First-principles data

Calculations on InGa<sub>2</sub>N<sub>2</sub>As in Imm2 with HSE yield a density of states within about 0.4 eV of the Fermi energy of 0.070 states/eV per atom.

Calculations on Sr<sub>5</sub>BiAs<sub>2</sub> in I4/mcm with r²SCAN yield a density of states within about 0.4 eV of the Fermi energy of 0.290 states/eV per atom.

Calculations on a neutral tin-site vacancy in Ba<sub>4</sub>SnP in P4/mmm (supercell of 24 atoms) with GGA-PBEsol yield a density of states within about 0.4 eV of the Fermi energy of 0.798 states/eV per atom.

Calculations on a substitutional tin impurity at the arsenic site (site 3 of 3) in Y<sub>2</sub>CoNi<sub>3</sub>As<sub>4</sub> in C222 (1-in-12 replacement) with r²SCAN+rVV10 yield a density of states within about 0.4 eV of the Fermi energy of 0.348 states/eV per atom, a spin polarization P close to the Fermi level of 1.56 %, a cell spin magnetic moment of 4.146 μ_B and a maximum local spin moment of 1.387 μ_B.

Calculations on a substitutional calcium impurity at the magnesium site in MgLa<sub>2</sub>Cu<sub>4</sub>Si<sub>3</sub> in P-4m2 (1-in-4 replacement) with HSE yield a density of states within about 0.4 eV of the Fermi energy of 0.344 states/eV per atom.

Calculations on neutral antisite copper on the lanthanum sublattice in La<sub>2</sub>PdCu<sub>3</sub>Ge<sub>4</sub> in P-4m2 (supercell of 30 atoms) with SOGGA yield a density of states within about 0.4 eV of the Fermi energy of 0.453 states/eV per atom.

With r²SCAN, we obtain for neutral antisite tin on the indium sublattice in InNiSn in F-43m (supercell of 24 atoms) a density of states within about 0.4 eV of the Fermi energy of 0.358 states/eV per atom.

Calculations on TiMoCN in P-3m1 with GGA-PBEsol yield a density of states within about 0.4 eV of the Fermi energy of 0.482 states/eV per atom.